According to r²SCAN, Cu4Zn3Ga (Im-3m) has a B_0 of 136 GPa.